SrO-terminated tetragonal SrTiO3(001), hydroxylated and reconstructed, with bridging OH (two Sr each) and lattice OH, and Cl in place of 3.3 OH per nm², cell area 1.21 nm²; r2SCAN+rVV10; ⟨q_Bader⟩ before modification, surface Sr sites taking up 1 added Cl: 1.63 e; avg. Bader partial charge, surface Sr carrying 1 added Cl, after modification: 1.63 e; average initial length of the Sr–O back bonds left unbroken by the modification, for surface Sr atoms that bond to 1 added Cl: 2.613 Å; mean bond distance from surface Sr carrying 1 added Cl to its back-bonded O neighbors, intact bonds, after modification: 2.617 Å
Cl adsorbed on clean Ru(10-10), coverage 4.4 nm⁻², cell area 0.92 nm²; r2SCAN+rVV10 (remark: its electronic state is in doubt; r2SCAN+rVV10's magnetism here may be an artefact); ⟨q_Bader⟩ before modification, surface Ru sites taking up 1 added Cl: -0.04 e; avg. Bader partial charge, surface Ru carrying 1 added Cl, after modification: 0.14 e; pre-modification average Ru–Ru back-bond distance (bonds that remain unbroken) at surface Ru sites that bind 1 added Cl: 2.627 Å; mean d(Ru–Ru) of intact back bonds, post-modification, surface Ru with 1 added Cl: 2.646 Å
initially bare diamond(100), with symmetric dimers (2×1), after adsorbing 15.8 HF per nm², 1.01 nm² cell; r2SCAN+rVV10 (remark: r2SCAN+rVV10's magnetism here may be an artefact); ⟨q_Bader⟩ before modification, surface C sites taking up 1 added F: -0.04 e; avg. Bader partial charge, surface C carrying 1 added F, after modification: 0.57 e; pre-modification average C–C back-bond distance (bonds that remain unbroken) at surface C sites that bind 1 added F: 1.469 Å; mean d(C–C) of intact back bonds, post-modification, surface C with 1 added F: 1.562 Å
0.9 Cl atoms nm⁻² on initially bare CoSi2(111) ending in a Si-Co-Si trilayer, cell area 1.10 nm²; r2SCAN+rVV10; ⟨q_Bader⟩ before modification, surface Si sites taking up 1 added Cl: 0.41 e; avg. Bader partial charge, surface Si carrying 1 added Cl, after modification: 0.90 e; average initial length of the Si–Co back bonds left unbroken by the modification, for surface Si atoms that bond to 1 added Cl: 2.264 Å; mean bond distance from surface Si carrying 1 added Cl to its back-bonded Co neighbors, intact bonds, after modification: 2.259 Å
β-Si3N4(0001) terminated with 6.0 OH and 6.0 NH per nm², at an adsorbed HCl coverage of 2.7 per nm², cell area 1.50 nm²; r2SCAN+rVV10 (remark: a rebuilt layer, which a real surface needn't reach; the starting surface has a lower form); mean Bader charge before the modification, lifted surface N bonded to 3 H of the added atoms: -2.01 e; mean Bader charge on the modified surface, lifted N bonded to 3 added H: -1.13 e
4H-SiC(11-20) with 14.9 S per nm² adsorbed onto the initially bare surface, cell area 1.07 nm²; r2SCAN+rVV10 (remark: a rebuilt layer, which a real surface needn't reach); ⟨q_Bader⟩ before modification, surface C sites taking up 1 added S: -2.78 e; avg. Bader partial charge, surface C carrying 1 added S, after modification: -1.69 e; average initial length of the C–Si back bonds left unbroken by the modification, for surface C atoms that bond to 1 added S: 1.787 Å; mean bond distance from surface C carrying 1 added S to its back-bonded Si neighbors, intact bonds, after modification: 1.935 Å
GaN(10-10), with one NH2 on each top Ga and one H on each top N, after replacing 6.1 NH2 per nm² by F, 0.99 nm² cell; r2SCAN+rVV10; ⟨q_Bader⟩ before modification, surface Ga sites taking up 1 added F: 1.69 e; avg. Bader partial charge, surface Ga carrying 1 added F, after modification: 1.80 e; average initial length of the Ga–N back bonds left unbroken by the modification, for surface Ga atoms that bond to 1 added F: 1.954 Å; mean bond distance from surface Ga carrying 1 added F to its back-bonded N neighbors, intact bonds, after modification: 1.938 Å